O out-diffusion at the Co/Si-terminated CoSi₂(110) surface, 8 O adatoms per cell (9.9 nm⁻²), the most weakly bound one resurfacing from its preferred site at most 2.15 Å deep to its preferred surface site while the rest remain adsorbed / RPBE on rescaled rev-vdW-DF2 geometries (remark: not checked against measurements; metastable, as a structure with a displaced host atom lies lower; a lower minimum on the inner side makes the barrier from there higher; the saddle leads to a state with a displaced host atom; not the effective barrier, as the route passes a lower minimum that would trap the atom) / transition-state energy relative to the initial state, excluding zero-point energy 0.89 eV
inward diffusion of O at the Ru/Si-terminated CsCl-type RuSi(110) surface, the most weakly bound atom of an adsorbed layer of 9.6 O atoms/nm² (7 per cell), with the others left on the surface, from its most stable site up to 2.15 Å deep to that 2.15 to 4.3 Å deep / BEEF-vdW on rescaled rev-vdW-DF2 geometries (remark: not checked against measurements; the layer reconstructs the surface, and other reconstructions may be lower; a whole plane shifted sideways, so it may depend on the slab's size; metastable, as a structure with another adatom moved lies lower; the saddle leads to a state with another adatom moved; not the effective barrier, as the route passes a lower minimum that would trap the atom) / transition-state energy relative to the initial state, excluding zero-point energy 2.71 eV
outward O diffusion at Cu(100), 3 O adatoms per cell (5.1 per nm²), the least tightly bound one going from its lowest-energy absorbed state 2.15–4.3 Å deep to the lowest-energy one up to 2.15 Å deep, the rest staying on the surface / r²SCAN+rVV10 on rescaled rev-vdW-DF2 geometries (remark: not checked against measurements; not the effective barrier, as the route passes a lower minimum that would trap the atom) / transition-state energy relative to the initial state, excluding zero-point energy 0.35 eV
outward H diffusion at Ir(111), 6 H adatoms per cell (10.3 per nm²), the least tightly bound one going from its lowest-energy absorbed state 2.15–4.3 Å deep to the lowest-energy one up to 2.15 Å deep, the rest staying on the surface / RPBE on rescaled rev-vdW-DF2 geometries (remark: not checked against measurements; not the effective barrier, as the route passes a lower minimum that would trap the atom) / transition-state energy relative to the initial state, excluding zero-point energy 0.28 eV
inward diffusion of P at the Si-terminated C54-TiSi2(111) surface, axes a < b < c, 1.5 P atoms/nm², from its most stable site up to 2.15 Å deep to that 2.15 to 4.3 Å deep / RPBE on rescaled rev-vdW-DF2 geometries (remark: not checked against measurements; the clean surface is partly reconstructed; a host atom moved far off its site; metastable, as a structure with a displaced host atom lies over 1 eV lower; the saddle leads to a state with a displaced host atom; not the effective barrier, as the route passes a lower minimum that would trap the atom) / transition-state energy relative to the initial state, excluding zero-point energy 1.16 eV
C migration toward the interior of NiSi at its Ni/Si-terminated (111) facet, b < a < c setting, C coverage 1.3 nm⁻², lowest-energy site ≤ 2.15 Å deep → lowest-energy site 2.15–4.3 Å deep / rev-vdW-DF2 (remark: not checked against measurements; a host atom moved far off its site; not the effective barrier, as the route passes a lower minimum that would trap the atom) / transition-state energy relative to the initial state, excluding zero-point energy 1.15 eV
outward diffusion of O at the N-terminated ε-TaN(10-11) surface, 4 O adatoms per cell (4.8 nm⁻²), the most weakly bound one resurfacing from its preferred site at most 2.15 Å deep to its preferred surface site while the rest remain adsorbed / RPBE on rescaled rev-vdW-DF2 geometries (remark: not checked against measurements; metastable, as a structure with another adatom moved lies lower; the saddle leads to a state with a displaced host atom; the saddle leads to a state with another adatom moved; not the effective barrier, as the route passes a lower minimum that would trap the atom) / transition-state energy relative to the initial state, excluding zero-point energy 1.15 eV
outward diffusion of O at the Al-terminated Al3Ti(110) surface, the most weakly bound atom of an adsorbed layer of 10.0 O atoms/nm² (7 per cell), with the others left on the surface, from its most stable site 2.15 to 5 Å deep to that up to 2.15 Å deep / BEEF-vdW on rescaled rev-vdW-DF2 geometries (remark: not checked against measurements; the layer reconstructs the surface, and other reconstructions may be lower; not the effective barrier, as the route passes a lower minimum that would trap the atom) / transition-state energy relative to the initial state, excluding zero-point energy 0.13 eV
outward diffusion of C at the W(100) surface, 1.2 C atoms/nm², from its most stable site 2.15 to 4.3 Å deep to that up to 2.15 Å deep / RPBE on rescaled rev-vdW-DF2 geometries (remark: not checked against measurements; not the effective barrier, as the route passes a lower minimum that would trap the atom) / transition-state energy relative to the initial state, excluding zero-point energy 1.71 eV
inward migration of N at the NiAl(100) surface with Al termination, weakest-bound N_ads of 7 per cell (10.6 atoms nm⁻²), starting in the first 2.15 Å below the surface and ending 2.15–4.3 Å below it, both at minimum-energy sites, coadsorbates staying on the surface / r²SCAN+rVV10 on rescaled rev-vdW-DF2 geometries (remark: not checked against measurements; metastable, as a structure with another adatom moved lies lower; not the effective barrier, as the route passes a lower minimum that would trap the atom) / transition-state energy relative to the initial state, excluding zero-point energy 3.66 eV
outward diffusive transport of nitrogen at the stepped (211)-oriented Rh surface, 4 N adatoms per cell (5.6 per nm²), the least tightly bound one going from its lowest-energy absorbed state 2.15–4.3 Å deep to the lowest-energy one up to 2.15 Å deep, the rest staying on the surface / RPBE on rescaled rev-vdW-DF2 geometries (remark: not checked against measurements; not the effective barrier, as the route passes a lower minimum that would trap the atom) / transition-state energy relative to the initial state, excluding zero-point energy 1.02 eV
Cl migration toward the Si-terminated (011) face of IrSi from below, b < a < c, 1.3×10¹⁴ Cl atoms/cm², outward from the best site 2.15 to 4.3 Å down to the best site in the top 2.15 Å / RPBE on rescaled rev-vdW-DF2 geometries (remark: not checked against measurements; a whole plane shifted sideways, so it may depend on the slab's size; metastable, as a structure with a displaced host atom lies lower; the saddle leads to a state with a displaced host atom; not the effective barrier, as the route passes a lower minimum that would trap the atom) / transition-state energy relative to the initial state, excluding zero-point energy 1.15 eV
inward diffusion of N at the Si-terminated tetragonal MoSi2(112) surface, the most weakly bound atom of an adsorbed layer of 4.8 N atoms/nm² (4 per cell), with the others left on the surface, from its most stable site up to 2.15 Å deep to that 2.15 to 4.3 Å deep / BEEF-vdW on rescaled rev-vdW-DF2 geometries (remark: not checked against measurements; not the effective barrier, as the route passes a lower minimum that would trap the atom) / transition-state energy relative to the initial state, excluding zero-point energy 1.75 eV
H out-diffusion at the Al/Ir-terminated IrAl(110) surface, 5 H adatoms per cell (9.8 nm⁻²), the most weakly bound one resurfacing from its preferred site at most 2.15 Å deep to its preferred surface site while the rest remain adsorbed / BEEF-vdW on rescaled rev-vdW-DF2 geometries (remark: not checked against measurements; the saddle leads to a state with another adatom moved; not the effective barrier, as the route passes a lower minimum that would trap the atom) / transition-state energy relative to the initial state, excluding zero-point energy 0.12 eV
nitrogen in-diffusion at the stepped Ru(10-15) surface, N areal density 1.0 nm⁻², from the energetically preferred site in the top 2.15 Å to that 2.15–4.3 Å below the surface / RPBE on rescaled rev-vdW-DF2 geometries (remark: not checked against measurements; not the effective barrier, as the route passes a lower minimum that would trap the atom) / transition-state energy relative to the initial state, excluding zero-point energy 2.40 eV